a stack of SiO2 on Si0.5Ge0.5(001) strained to Si (interface 1) was studied in HISS (remark: one small model of the interface; the alloy is an ordered stand-in; the same calculation in HSE06 missed its lab check), where its VBO (VBM of Si0.5Ge0.5 minus VBM of amorphous SiO2) equals 4.53 eV and its conduction band step going from Si0.5Ge0.5 up to amorphous SiO2 equals 3.03 eV. orthorhombic CaRhSn2 in Cmcm, orthorhombic (r2SCAN-relaxed structure, a < c < b) was studied in r2SCAN + Boltzmann transport with a constant relaxation time (remark: this method missed its lab check on Hall coefficients for a constant mean free path; a component's sign depends on the scattering that is assumed), where its 295 K ordinary Hall coeff. (low field, B along a, − for electrons, + for holes) equals 2.10 ×10⁻¹⁰ m³/C, its ordinary low-field Hall coefficient RH for B ∥ b at 295 K (negative for electrons) equals 5.41 ×10⁻¹⁰ m³/C, its ordinary Hall resistivity per unit field ρH/B at 295 K for weak B along c (negative for electron-like conduction) equals 3.61 ×10⁻¹⁰ m³/C and its ordinary Hall effect (OHE) coefficient averaged over orientations at 295 K (weak field, negative for electrons) equals 3.71 ×10⁻¹⁰ m³/C.